DFT results

C14H6AgN7O3 [Cm] was studied in r²SCAN+rVV10, where its computed smallest direct gap equals 1.79 eV.
Within r²SCAN+rVV10, YVSeS3 [P-1] is found to have an elastic stiffness C24 of 0.6 GPa, an elastic stiffness C25 of -1.1 GPa, an elastic stiffness C26 of -3.4 GPa, an elastic stiffness C34 of 1.8 GPa, an elastic stiffness C35 of 1.2 GPa and an elastic stiffness C36 of 0.4 GPa.
Within r²SCAN, the Mg-Au-Ga compound Mg8Au2Ga3 [Cmmm] is found to have a partial DOS of Au 5d states at EF per eV and Au atom of 0.027, a partial DOS of Ga 4s states at EF per eV and Ga atom of 0.077 and a partial DOS of Ga 4p states at EF per eV and Ga atom of 0.63.
Within r²SCAN, the scandium rhodium oxide Sc6Rh2O [P2_1/c] is found to have a density ρ of 4.95 g/cc.
Ca5PdAu4 [P4/mmm] was studied in r²SCAN, where its resistivity–mean free path product along the worst axis equals 12.5 ×10⁻¹⁶ Ω m².
Cr3V(PO4)6 [P1] was studied in r²SCAN+U shifted to the HSE06 gap, where its computed optical absorption onset relative to Eg equals 0.02 eV, its direct optical absorption onset E_onset at 10 μm⁻¹ equals 1.31 eV, its α at 589 nm (direct transitions only) equals 25 per μm and its η_max of an ideal 0.5 μm thick solar cell (direct transitions only) equals 32.4 %.
Within r²SCAN, Rh5Ga6 [Immm] is found to have an interband contribution to ε2 at 0.5 eV of 56, an interband contribution to ε2 at 0.75 eV of 23, an interband contribution to ε2 at 1 eV of 19, an interband contribution to ε2 at 1.25 eV of 25, an interband contribution to ε2 at 1.5 eV of 24 and an interband contribution to ε2 at 2 eV of 16.
Within r²SCAN, the potassium lithium oxide KLiO [Cmce] is found to have a me* along a of 0.39 m_0, a me*[010] of 0.54 m_0 and a me*[001] of 0.55 m_0.
C12H12AgK5N2O22S4 [P-1] was studied in r²SCAN+rVV10, where its heat of formation equals -0.93 eV per atom.
the Ba-Pt-Ga compound Ba2Pt5Ga4 [Fmmm] was studied in r²SCAN, where its nearest-neighbour Pt–Ga distance equals 2.53 Å and its nearest-neighbour Ba–Ga distance equals 3.35 Å.
the Ti-Ta-Mn compound TiTa2Mn3 [P4/mmm] was studied in r²SCAN, where its T_MFA equals 173 K, its paramagnetic Curie temperature θp equals 173 K and its bandwidth of the spin-wave dispersion equals 243 meV.
V3SeCl7 [Cm] was studied in r²SCAN+U+rVV10, where its energy above the convex hull equals 63 meV per atom and its density ρ equals 3.20 g/cc.